Calculated properties

| compound | space group | system | functional | remark | result |
|---|---|---|---|---|---|
| HZO | Pc, monoclinic | complex formed by substitutional F on the O site and a Zr-site vacancy, ordered alloy | DFT-r2SCAN | F_O–v_Zr can rearrange into a lower defect | E(−/3−) - E_VBM 0.84 eV |
| Mg6Se5S | C2/m, monoclinic | Mg self-interstitial | r2SCAN with HSE06 band edges | further charges may be stable | number of singly occupied orbitals in the +2 charge state 0.00; number of singly occupied orbitals in the +1 charge state 1 |